Calculated properties

* polar orthorhombic (Pca21) Hf0.5Zr0.5O2 with Y on 12.5% of the cation sites and compensating vacancies on 3.12% of the O sites, clamped to the polar phase's (111) plane at 0% biaxial strain, in its own lowest orientation, one quasi-random Hf14Zr14Y4O62 cell: r2SCAN+rVV10 mean Bader charge on Y atoms 2.25 e, mean Bader charge on Hf atoms 2.72 e, mean Bader charge on Zr atoms 2.68 e, mean Bader charge on O atoms -1.37 e